Within PBE, LiBiO3 (R-3c) (-1% biaxial strain in the (0001) plane) is found to have an ε_⊥ (normal to the (0001) plane) of 0.896 %.